crystal, space group, case, theory, remark, result
Sc2KF7, "Cmmm, no. 65", -, DFT (r2SCAN), -, bulk modulus 82 GPa
MnLi8O6, "R-3, no. 148", -, DFT (r2SCAN), -, bulk modulus 111 GPa
SnCa2Se4, "Cmmm, no. 65", -, G0W0@r2SCAN (with r2SCAN's spin-orbit coupling added), -, theoretical least direct gap by G0W0 with spin-orbit coupling 1.62 eV; theoretical excess of the least direct gap over the band gap by G0W0 with spin-orbit coupling 0.00 eV
orthorhombic CaTiO3, Pnma, (001) surface, DFT (r2SCAN), -, ionization energy 6.41 eV
ZrMgN2, "I4_1/amd, no. 141", -, DFT (r2SCAN), -, formation energy -1.61 eV/atom
Al8Fe4Sc(100), "I4/mmm, no. 139", -, DFT (r2SCAN), -, surface energy 1.69 J/m2
C13H7NF4(1-10), "P-1, no. 2", -, r2SCAN+rVV10, -, surface energy 0.14 J/m2
Cs2Te2, "Pbam, no. 55", -, hybrid DFT (HSE06), -, theoretical band gap 1.81 eV
Co2Al, P4/mmm, (110) surface, DFT (r2SCAN), -, surface energy 2.22 J/m2
Al6Ca4O12Te(310), "I-43m, no. 217", -, DFT (r2SCAN), perhaps lowered by a distortion, surface energy 1.43 J/m2
beta-K2SO4-type Cs2SeO4, Pnma, -, DFT (r2SCAN), -, bulk modulus 25 GPa
FeLa3O6, "Cmc2_1, no. 36", -, hybrid DFT (HSE06), -, Young's modulus in HSE06 128 GPa; shear modulus 49 GPa; bulk modulus 121.6 GPa; shear modulus of the softest plane and direction 35.9 GPa
Mo2ScO6, "P4_2/mnm, no. 136", -, DFT (r2SCAN), -, largest atomic moment 0.85 μB; magnetisation 0.34 T; size of the spin polarisation at Fermi level 100 %; lead of parallel spins over the best other order 34 meV per magnetic atom
Be2TeSe, "P-4m2, no. 115", -, hybrid DFT (HSE06), -, theoretical least direct gap 2.62 eV; theoretical band gap with spin-orbit coupling 2.36 eV
Ga2ZnSc3(01-14), "P-3m1, no. 164", -, DFT (r2SCAN), -, work function 3.98 eV
cesium tetratitanate (Cs2Ti4O9), "C2/m, no. 12", -, hybrid DFT (HSE06), -, volume 15.1 Å³/atom